Computed values

crystal & space group & functional & result & lab value \\
\hline
Al$_{2}$SbP & No. 160 & r2SCAN meta-GGA & theoretical density 3.47 g/cm^3; E$_{compound}$ − E$_{competing}$ phases 93 meV per atom; cohesive energy E$_{c}$ 3.69 eV atom⁻¹ & - \\
LaGa$_{2}$ & No. 191 & DFT (PBEsol) & theoretical density 6.67 g/cm^3; E$_{compound}$ − E$_{competing}$ phases -56 meV per atom; Fermi-level density of states 0.53 per eV per atom & - \\
Y$_{4}$Cu$_{2}$Cd$_{3}$ & No. 10 & r2SCAN meta-GGA & theoretical density 6.48 g/cm^3; E$_{compound}$ − E$_{competing}$ phases 31 meV per atom; cohesive energy E$_{c}$ 3.38 eV atom⁻¹; Fermi-level density of states 0.72 per eV per atom & - \\
LiMg$_{3}$Cu$_{8}$ & No. 160 & r2SCAN meta-GGA & theoretical density 5.87 g/cm^3; E$_{compound}$ − E$_{competing}$ phases 1 meV per atom; cohesive energy E$_{c}$ 3.26 eV atom⁻¹; Fermi-level density of states 0.30 per eV per atom & - \\
defect chalcopyrite ZnGa$_{2}$Se$_{4}$ & - & r²SCAN+rVV10 & theoretical density 5.21 g/cm^3; E$_{compound}$ − E$_{competing}$ phases -28 meV per atom; cohesive energy E$_{c}$ 3.41 eV atom⁻¹ & density = 5.21 g/cm³ (defect chalcopyrite, structure type marked uncertain) \\
CdAs$_{2}$O$_{6}$ & No. 162 & r2SCAN meta-GGA & theoretical density 5.95 g/cm^3; E$_{compound}$ − E$_{competing}$ phases -77 meV per atom; cohesive energy E$_{c}$ 4.02 eV atom⁻¹ & - \\
Fe$_{2}$Co$_{2}$Al$_{7}$ & No. 12 & r2SCAN meta-GGA & theoretical density 4.77 g/cm^3; E$_{compound}$ − E$_{competing}$ phases 53 meV per atom; cohesive energy E$_{c}$ 4.29 eV atom⁻¹; Fermi-level density of states 0.20 per eV per atom & - \\
Lu2MgS4 & Fd-3m & r2SCAN meta-GGA & theoretical density 5.08 g/cm^3; E$_{compound}$ − E$_{competing}$ phases -13 meV per atom; cohesive energy E$_{c}$ 5.32 eV atom⁻¹ & - \\
fluorite-type NiSi$_{2}$ & - & r2SCAN meta-GGA & theoretical density 4.88 g/cm^3; E$_{compound}$ − E$_{competing}$ phases -27 meV per atom; Fermi-level density of states 0.27 per eV per atom & density = 4.828 g/cm³ (X-ray) \\
BaMg2Se3 & Immm & r²SCAN+rVV10 & theoretical density 4.48 g/cm^3; E$_{compound}$ − E$_{competing}$ phases 34 meV per atom; cohesive energy E$_{c}$ 4.08 eV atom⁻¹ & - \\
ScTiSb & I4/mmm & r²SCAN+rVV10 & theoretical density 5.70 g/cm^3; E$_{compound}$ − E$_{competing}$ phases 12 meV per atom; cohesive energy E$_{c}$ 4.80 eV atom⁻¹; Fermi-level density of states 0.55 per eV per atom & - \\
KNa$_{2}$GaS$_{3}$ & No. 14 & r2SCAN meta-GGA & theoretical density 2.44 g/cm^3; E$_{compound}$ − E$_{competing}$ phases 0 meV per atom; cohesive energy E$_{c}$ 3.37 eV atom⁻¹ & - \\
Nb$_{3}$MoTe$_{8}$ & No. 6 & optB86b-vdW & theoretical density 7.41 g/cm^3; E$_{compound}$ − E$_{competing}$ phases 21 meV per atom; Fermi-level density of states 0.73 per eV per atom & - \\
Bi4Zn3Ni3O16 & P21/c & r²SCAN+U & theoretical density 7.49 g/cm^3; E$_{compound}$ − E$_{competing}$ phases 107 meV per atom; Fermi-level density of states 0.02 per eV per atom & - \\
C40 VSi$_{2}$ & - & optB86b-vdW & theoretical density 4.67 g/cm^3; E$_{compound}$ − E$_{competing}$ phases -143 meV per atom; Fermi-level density of states 0.69 per eV per atom & density = 4.71 g/cm³ (CrSi2 type, X-ray density) \\
Y$_{2}$SeS$_{2}$ & No. 71 & vdW-DF-cx & theoretical density 3.97 g/cm^3; E$_{compound}$ − E$_{competing}$ phases 52 meV per atom & - \\
SrBi$_{2}$ & No. 11 & r²SCAN+rVV10 & theoretical density 8.28 g/cm^3; E$_{compound}$ − E$_{competing}$ phases -13 meV per atom; cohesive energy E$_{c}$ 3.07 eV atom⁻¹; Fermi-level density of states 0.23 per eV per atom & - \\
CaAl$_{2}$Ge$_{2}$ & No. 164 & DFT (PBEsol) & theoretical density 3.76 g/cm^3; E$_{compound}$ − E$_{competing}$ phases -87 meV per atom; Fermi-level density of states 0.13 per eV per atom & - \\
Tm$_{3}$InO & No. 221 & r²SCAN+rVV10 & theoretical density 10.57 g/cm^3; E$_{compound}$ − E$_{competing}$ phases 23 meV per atom; Fermi-level density of states 0.56 per eV per atom & - \\
BiTeS & C2/m & r²SCAN+rVV10 & theoretical density 6.56 g/cm^3; E$_{compound}$ − E$_{competing}$ phases 57 meV per atom; cohesive energy E$_{c}$ 2.98 eV atom⁻¹ & - \\
Mn$_{6}$CoOs & No. 65 & r2SCAN meta-GGA & theoretical density 8.93 g/cm^3; E$_{compound}$ − E$_{competing}$ phases 27 meV per atom; cohesive energy E$_{c}$ 4.13 eV atom⁻¹; Fermi-level density of states 0.38 per eV per atom & - \\
KLi$_{3}$PbO$_{4}$ & No. 2 & r2SCAN meta-GGA & theoretical density 4.97 g/cm^3; E$_{compound}$ − E$_{competing}$ phases -2 meV per atom; cohesive energy E$_{c}$ 3.88 eV atom⁻¹ & - \\
Dy$_{2}$NiMnO$_{6}$ & No. 14 & r²SCAN+U & theoretical density 8.22 g/cm^3; E$_{compound}$ − E$_{competing}$ phases -43 meV per atom & - \\
CuHg$_{2}$InS$_{4}$ & No. 31 & r2SCAN meta-GGA & theoretical density 6.24 g/cm^3; E$_{compound}$ − E$_{competing}$ phases 15 meV per atom; cohesive energy E$_{c}$ 2.80 eV atom⁻¹ & - \\